Simulation summary

Ba$_{2}$ZrTiO$_{6}$ [Pmm2]; DFT (PBEsol) (remark: doubtful: it includes the strain energy of another functional's geometry); E$_{f}$: -3.3 eV atom⁻¹
LiHgP [F-43m]; PET-MAD-S 1.6+D3(BJ) (machine-learned potential); E$_{f}$: -0.4 eV atom⁻¹